DFT results

amorphous InGaZnO4 of low density (4.75 g/cm³), Ga atom (bonded to 4 O; 3.55 Å from the defect) at interstitial H (charge -1; as H on metal; nearest metals In at 1.7 Å, Zn at 2.8 Å, Ga at 3.6 Å and Ga at 3.8 Å) by r²SCAN (remark: such values missed their lab check; a learned potential made the glass; usually not the lowest form at this charge) -> ⁷¹Ga C_Q 24.1 MHz, electric field gradient asymmetry parameter 0.50
low-cristobalite SiO2 (101) facet terminated by single silanols at 4.9/nm², C atom (in a molecule with no bond to the surface; bonded to 3 H and Si; one of 3 alike) of intact adsorbed SiMe3(OEt), surface concentration Γ = 0.61 nm⁻² by HSE06 ΔSCF on r2SCAN+rVV10 geometries (remark: its lab check passed, but had no case like this) -> EB(C 1s) (adsorbate-free surface E_vac = 0, calibrated to one experimental line) 289.70 eV
aqueous [TiOF(OH)3]²⁻, distorted square pyramidal, singlet by B3LYP-D4/C-PCM with no outer waters -> O-H bond distance (most positive H) 0.968 Å, zero-point vibrational energy (ZPVE) 109.4 kJ/mol, number of atoms coordinated to Ti 5
non-polar orthorhombic (Pbcn) HfO2 with Ba on 3.12% of the cation sites and compensating vacancies on 1.56% of the O sites, clamped to the polar phase's (001) plane at 0% biaxial strain, in its own lowest orientation, one quasi-random Hf31BaO63 cell by r2SCAN+rVV10 -> CN_eff(Ba) 6.1, mean interatomic distance from Ba to its bonded neighbors 2.593 Å, CN_eff(Hf) 5.8, mean interatomic distance from Hf to its bonded neighbors 2.087 Å, CN_eff(O) 2.9, mean interatomic distance from O to its bonded neighbors 2.089 Å